Simulation summary

1. low-density a-InGaZnO4 model with ρ = 5.53 g·cm⁻³, In atom (bonded to 5 O; 3.98 Å from the defect) at an O vacancy (charge 0; the missing O was bonded to 1 In, 1 Ga and 1 Zn; nearest metals Zn at 1.4 Å, Ga at 1.7 Å, In at 1.9 Å, Zn at 2.8 Å and Zn at 3.4 Å): LAK on r²SCAN geometries (remark: such values missed their lab check, which had only other elements; a learned potential made the glass) quadrupole coupling C_Q of ¹¹⁵In -251 MHz